First-principles data

Nb1 Pd1 Se6 Ta1, 2D form, on the lattice of PdTaNbS6 by PBE -> theoretical bandgap energy 0.00 eV
infinite-layer SrFeO2 (P4/mmm) by PBE -> magnetic moment per atom 0.78 μB/atom
Ga1 N2 Sc1 (P3m1), +4.5% biaxial strain in the (11-20) plane by LDA (VWN) (remark: doubtful) -> hole effective mass (harmonic mean over directions) 0.872 m_e
Ag1 Al1 Co1 F6 (P321) by PBE+U -> length of lattice vector a 9.049 angstrom, unit cell dimension c 4.868 angstrom